Q: What does PET-OMat-S (machine-learned potential) give for Al substituting for Si (site 2 of 4) in TiSi4C5 [R3m] (1 in 16)?
A: The substitution energy is 1.45 eV.

Q: What does DFT (PBEsol) give for C_N in tantalum niobium nitride TaNb₂N₃ [R32] (-1% biaxial strain in the (0001) plane, 1/12 doping) (remark: doubtful)?
A: The substitution energy is 1.94 eV.

Q: What does PET-OMat-S (machine-learned potential) give for Mg_In (next to 3 As and 1 P) in In₂GaPAs₂ [P3m1] (1 out of 8)?
A: The substitution energy is -0.12 eV.

Q: What does PET-MAD-S 1.6 (machine-learned potential) give for Bi substituting for Sn in Au2ZnSnTe4 [I-42m] (1 in 4)?
A: The substitution energy is 0.65 eV.